Computed values

crystal; case; theory; remark; vertical level above valence band of amorphous InGa3Zn2O8 (charge 0 to -1) [eV]; relaxation energy after the vertical transition (charge 0 to -1) [eV]; vertical level above valence band of amorphous InGa3Zn2O8 (charge -1 to 0) [eV]; relaxation energy after the vertical transition (charge -1 to 0) [eV]; mass-weighted displacement ΔQ between the charge states (0/-1) [amu^½ Å]
N replacing O near the interface of an amorphous Al2O3 layer on amorphous InGa3Zn2O8; distance to interface 1 = 0.7 Å, in a-Al2O3, Al coordination number 3; DFT-HSE06; "one site in one model; this method missed its lab check; includes rebonding"; 3.71; 1.58; 0.32; 1.81; 5.1